DFT results

An O atom (bonded to 2 In and 2 Zn at 1.98 to 2.13 Å) in amorphous InGaZnO4 cooled from the melt at 270 K/ps (defect-free quenched configuration #4) was studied in LAK on r2SCAN geometries (remark: such values missed their lab check; a learned potential made the glass), where its electric quadrupole coupling constant C_Q of the O-17 nucleus equals -1.25 MHz.
Within r2SCAN-D4/SMD//B3LYP-D4, the aqueous cleavage of the Si-N bond of Si(SiH3)(NH2)2-NHSiH3 (a cluster model of silicon-rich nitride) by HF2⁻ (3 extra explicit H2O, [etchant] = 1 M, associative pathway) (remark: this method missed its lab check) is found to have a relative Gibbs energy of intermediate 3 (adduct, 25 °C, separated reactants = 0) of 13.2 kJ mol⁻¹, a ΔG(TS4) vs. separated reactants (H transfer, 25 °C) of 19.1 kJ mol⁻¹, a G(INT4, adduct) − G(separated reactants) at 25 °C of 22.4 kJ mol⁻¹, a free energy of TS5 (Si-N bond breaking) at 25 °C with respect to the separated reactants of 30.9 kJ mol⁻¹ and a ΔG of the product complex vs. separated reactants (25 °C) of -49.2 kJ mol⁻¹.
Within ωB97M-V//ωB97X-D3(BJ), the gas-phase dissociation NHMe⁺ (rearranged) → NMe⁺ (rearranged) + H (parent molecule: methylaminyl radical) (remark: not checked against measurements) is found to have a reaction energy for dissociation at 0 K of 5.19 eV.
Within ωB97X-D3(BJ), the transition state of the gas-phase ligand exchange Al(CH3CH(CH3)O)(CH3)2 + SiH3N(CH3)2 → Al(CH3CH(CH3)O)(N(CH3)2)(CH3) + SiH3CH3 (singlet path) is found to have a breaking Al–C bond length of 2.13 Å, a Mayer bond order for the Al-C bond being cleaved of 0.59, a breaking Si–N bond length of 1.95 Å, a Mayer bond order for the Si-N bond being cleaved of 0.63, an Al-N distance (forming bond) of 1.90 Å and a MBO of the forming Al–N bond of 0.66.